{"compound": "In6MgSr", "space_group": "Amm2, No. 38", "method": "DFT (r2SCAN)", "absorption cross section per unit volume of a small sphere in water from 400 to 700 nm [μm²/μm³]": 11, "absorption cross section per unit volume of a small sphere in water from 700 to 1350 nm [μm²/μm³]": 2.6}
{"compound": "Sc12In3Ga", "space_group": "P4/mmm", "method": "DFT (r2SCAN)", "average volume per atom [Å3/atom]": 23}
{"compound": "MgLaRbTe3", "space_group": "Cmcm, No. 63", "method": "r2SCAN+SOC", "spin splitting ΔEVB [meV]": 0.00, "α (VB spin splitting) [eV Å]": 0.00, "spin-orbit-induced spin splitting in the conduction band [meV]": 0.00, "spin-splitting parameter α of the conduction band [eV Å]": 0.00}
{"compound": "ScPdNdTe3", "space_group": "P21/m, No. 11", "method": "r2SCAN+rVV10", "imaginary dielectric function ε2 (interband only) at 3 eV": 12, "imaginary dielectric function ε2 (interband only) at 5 eV": 8.9}
{"compound": "PtPdF6", "space_group": "R-3, No. 148", "method": "hybrid DFT (HSE06)", "calculated energy band gap [eV]": 3.2}
{"compound": "C10H22Br2N4O2", "space_group": "P-1", "method": "r2SCAN+rVV10", "formation enthalpy [eV atom⁻¹]": -0.3}
{"compound": "TlZrH2Cl8", "space_group": "C2/m", "method": "r2SCAN+rVV10", "N(EF) including spin-orbit coupling [per eV per atom]": 0.13}
{"compound": "UCa2K2Se6", "space_group": "C2/m, No. 12", "method": "hybrid DFT (HSE06)", "calculated minimum vertical gap between the valence and conduction bands [eV]": 2.10, "bandgap calculated with spin–orbit coupling (SOC) [eV]": 1.86, "calculated minimum direct band gap with spin-orbit coupling [eV]": 1.87}